cubic ZnBe2 (Fd-3m) | LDA | Poisson's ratio (Hill average) 0.221 | longitudinal speed of sound in a polycrystal 7.066 km/s | transverse speed of sound in a polycrystal 4.228 km/s | elastic Debye temperature 661.9 K